DFT-HSE06 gives an added F atom (bonded to 1 Zn at 2.02 Å and 1 In at 2.12 Å with an angle of 100°; 6.0 Å into the amorphous InGaZnO4 from the interface) at an O vacancy with added F (charge +1; 6.0 Å into the amorphous InGaZnO4 from the interface) in a stack of a-Al₂O₃/a-InGaZnO₄ stack (remark: one small model of the interface; includes a wider rearrangement of the stack) a ground-state IAO charge of F of -0.61 e.